A neutral beryllium-site vacancy (site 2 of 2) in beryllium zinc selenide BeZnSe2 [Cm] (32-atom host supercell) was studied in r2SCAN+D4 (remark: doubtful: the moment doesn't fit the electron count, so bands are partly filled on this k-mesh), where its cell spin magnetic moment equals 1.185 μB and its largest on-site spin moment equals 0.223 μB. A neutral aluminum-site vacancy in scandium gallium aluminum nitride ScGa2AlN4 [Amm2] (32-atom host supercell) was studied in r2SCAN+D3(BJ)-ATM, where its cell spin magnetic moment equals 3 μB and its largest on-site spin moment equals 0.604 μB. Within PBEsol, a neutral indium-site vacancy (site 2 of 2) in cesium potassium indium iodide CsKIn2I4 [P2/m] (32-atom host supercell) is found to have a cell spin magnetic moment of 1 μB and a largest on-site spin moment of 0.159 μB. A cadmium-for-aluminum substitution in TaIrCoAl intermetallic [R3m] (1/8 substitution) was studied in MS1 (remark: doubtful), where its cell spin magnetic moment equals 0.191 μB and its largest on-site spin moment equals 1.656 μB. A nitrogen-for-oxygen substitution in a sheet of chromium(III) oxychloride (25% N doping) was studied in LAK, where its cell spin magnetic moment equals 11 μB and its largest on-site spin moment equals 2.809 μB. Neutral titanium on the gold site (13-fold site) in Ti4MnAu3 intermetallic [P4/mmm] (32-atom host supercell) was studied in r²SCAN (remark: doubtful), where its cell spin magnetic moment equals 12.21 μB. Within PBEsol, C substituting for O (3-fold site) in M-YTaO4 [C2/c] (12.5% C) is found to have a cell spin magnetic moment of 2 μB. P substituting for Mg (site 1 of 2) in beta-MgMoO4 [C2/m] (12.5% P) was studied in r²SCAN, where its cell spin magnetic moment equals 1 μB. Within r2SCAN+D3(BJ)-ATM, a neutral bismuth-site vacancy in strontium bismuth oxide SrBi2O6 [P63/mcm] (36-atom host supercell) is found to have a cell spin magnetic moment of 5 μB and a largest on-site spin moment of 0.792 μB. W substituting for Si in CdI2-type SiS2 [P-3m1] (1 in 24) was studied in rVV10, where its cell spin magnetic moment equals 2 μB and its largest on-site spin moment equals 0.977 μB. A thallium-for-potassium substitution in potassium lithium chromium fluoride K2LiCrF6 [Fm-3m] (1/8 substitution) was studied in PBEsol, where its cell spin magnetic moment equals 12 μB and its largest on-site spin moment equals 2.781 μB. Cu substituting for Al in Ti3Al [P63/mmc] (1 in 12) was studied in LDA (remark: doubtful: the moment doesn't fit the electron count, so bands are partly filled on this k-mesh), where its cell spin magnetic moment equals 0.506 μB and its largest on-site spin moment equals 0.036 μB. Within TM, a neutral Pd interstitial in SrPdF6 [R-3] (32-atom cell) is found to have a cell spin magnetic moment of 0.001 μB and a largest on-site spin moment of 0.694 μB. Within PBEsol, a sulfur-for-bromine substitution (next to 1 Mn) in rubidium manganese bromide Rb2MnBr4 [I4/mmm] (1/16 substitution) is found to have a cell spin magnetic moment of 1 μB and a largest on-site spin moment of 4.340 μB. Within LDA, a neutral C-on-N antisite in Al4CN2O [I-42m] (40-atom cell) is found to have a cell spin magnetic moment of 1 μB and a largest on-site spin moment of 0.382 μB. A neutral Fe vacancy in LiLa2FeO6 [R-3] (40-atom cell) was studied in r²SCAN (remark: not the ground state), where its cell spin magnetic moment equals 14 μB and its largest on-site spin moment equals 2.449 μB. Neutral hydrogen at an interstitial site in Cs2PbCl2At2 [I4/mmm] (35-atom host supercell) was studied in DD-RSH-CAM, where its cell spin magnetic moment equals 1 μB. Within PBEsol, neutral magnesium on the silicon site in antifluorite magnesium silicide (48-atom host supercell) (remark: doubtful: the moment doesn't fit the electron count, so bands are partly filled on this k-mesh) is found to have a cell spin magnetic moment of 1.024 μB and a largest on-site spin moment of 0.038 μB. Within r2SCAN+rVV10, neutral hydrogen at an interstitial site in rubidium silver telluride RbAg3Te2 [P-3m1] (36-atom host supercell) is found to have a cell spin magnetic moment of 1 μB and a largest on-site spin moment of 0.199 μB. Within SOGGA11, a chromium-for-titanium substitution in half-Heusler TiPtGe [F-43m] (12.5% Cr doping) is found to have a cell spin magnetic moment of 2 μB and a largest on-site spin moment of 2.430 μB. Within mBEEF, a selenium-for-oxygen substitution (site 4 of 4) in NaFeSO4F [P-1] (1/16 substitution) is found to have a cell spin magnetic moment of 0.000 μB and a largest on-site spin moment of 3.697 μB. Within PBEsol, a mercury-for-aluminum substitution in Ti3Co4Al intermetallic [P4/mmm] (1/4 substitution) (remark: doubtful: two programs disagree under PBEsol) is found to have a cell spin magnetic moment of 8.274 μB. A nickel-for-lithium substitution in alpha-lithium oxide (1/32 substitution) was studied in r²SCAN, where its cell spin magnetic moment equals 1 μB and its largest on-site spin moment equals 0.920 μB. the indium iron phosphide In7FeP8 [P-4m2] (widely separated impurity pair) was studied in r2SCAN+rVV10, where its cell spin magnetic moment equals 9.996 μB and its largest on-site spin moment equals 3.599 μB. An iron-for-tungsten substitution in tungsten trioxide [P4/nmm] (25% Fe doping) was studied in HLE17, where its cell spin magnetic moment equals 4 μB and its largest on-site spin moment equals 1.704 μB. Within PBEsol, Ga substituting for Pt in CoPt3 [Pm-3m] (1 in 24) (remark: doubtful) is found to have a cell spin magnetic moment of 21.94 μB. A nitrogen-for-oxygen substitution (4-fold site) in zinc silicate [P-3m1] (6.25% N doping) was studied in LDA, where its cell spin magnetic moment equals 1 μB and its largest on-site spin moment equals 0.515 μB. A tin-for-molybdenum substitution in 2H-molybdenum ditelluride (1/8 substitution) was studied in BEEF-vdW (remark: doubtful), where its cell spin magnetic moment equals 0.401 μB and its largest on-site spin moment equals 0.103 μB. Within r²SCAN, Cu substituting for Cd in Mg2CdZnS4 [I-42m] (1 in 4) is found to have a cell spin magnetic moment of 1 μB and a largest on-site spin moment of 0.457 μB. A neutral sodium-site vacancy (site 3 of 3) in Na3MoO3F3 [R3] (30-atom host supercell) was studied in PBEsol, where its cell spin magnetic moment equals 1 μB and its largest on-site spin moment equals 0.215 μB. A neutral Sb-on-I antisite in KMnSbI6 [P312] (27-atom cell) was studied in LDA (remark: doubtful: the run may have ended in a false, metastable or unconverged electronic or spin state), where its cell spin magnetic moment equals 15 μB. Within PBEsol, a mercury-for-silver substitution in silver manganese fluoride Ag2MnF5 [C2/c] (1/8 substitution) (remark: doubtful: it relaxed to a cell whose proportions differ from the given one's by over 8%) is found to have a cell spin magnetic moment of 1 μB and a largest on-site spin moment of 3.289 μB.